Simulation summary

Hf2SSe3 in P-3m1, -1% biaxial strain in the (0001) plane / PBE+D3(BJ) / atomic volume: 23.1 Å^3/atom